Computed values

| Formula | Space group | Case | Theory | Remark | Pair interaction energy (negative = attractive) [eV] |
|---|---|---|---|---|---|
| triclinic Bi₃Sb₉Se₁₀Cl₂Te₆ | #1 | dopants far apart | r2SCAN+D3(BJ)-ATM | doubtful: the cells may differ in a second way, such as a distortion that only some of them made, so their differences needn't come from the stated change | -0.334 |
| Ta16Ru2C9 | C2/m | close pair | PET-OMAD-S (machine-learned potential) | - | 0.031 |
| Ir4NbSn7 | Fd-3m | far pair | hybrid DFT (HSE06) | doubtful: it includes the strain energy of another functional's geometry | 0.386 |
| triclinic Mg₄Si₄SeO₁₁ | #1 | middle pair | DFT-PBEsol | - | -3.222 |
| triclinic Ca₅H₅BrCl₉ | #1 | near configuration | hybrid DFT (HSE06) | doubtful: it includes the strain energy of another functional's geometry | -0.002 |
| trigonal Mg₉Zr₃Zn₂Cu₂₂ | #157 | dopants far apart | SG4 | doubtful: it includes the strain energy of another functional's geometry | 0.000 |
| triclinic Ni₆V₆O₁₉Cl₂ | #1 | near configuration | PET-OMat-S (machine-learned potential) | doubtful: the cells may differ in a second way, such as a distortion that only some of them made, so their differences needn't come from the stated change | -0.307 |
| Cd4AlZn7S12 | P3m1 | middle pair | DFT (r2SCAN) | doubtful: the reference from which the result counts may be unsound | 0.118 |
| Ca6Ag5PdAl9 | P-1 | middle pair | DFT-PBEsol | doubtful | -0.047 |
| monoclinic SnPt₇Al₄ | #8 | middle pair | DFT (r2SCAN) | doubtful: the reference from which the result counts may be unsound | 0.210 |
| monoclinic Ga₂Al₄P₅Se | #8 | dopants far apart | DFT (LDA) | doubtful: it includes the strain energy of another functional's geometry | 0.133 |
| monoclinic Rh₉BiP₅ | #3 | dopants far apart | r2SCAN-L | doubtful: it includes the strain energy of another functional's geometry | 0.182 |
| monoclinic Ru₁₀CuRh₅Pt₄ | #8 | middle pair | HISS | doubtful: it includes the strain energy of another functional's geometry | -0.003 |
| monoclinic Ti₅NbNi₆Ag₃ | #8 | dopants far apart | hybrid DFT (HSE06) | doubtful: it includes the strain energy of another functional's geometry | -0.007 |
| triclinic SrMo₆PS₇ | #1 | middle pair | hybrid DFT (HSE06) | doubtful: it includes the strain energy of another functional's geometry | -0.715 |
| orthorhombic YHf₅In₈ | #65 | near configuration | r2SCAN+SOC | doubtful: it includes the strain energy of another functional's geometry | -0.200 |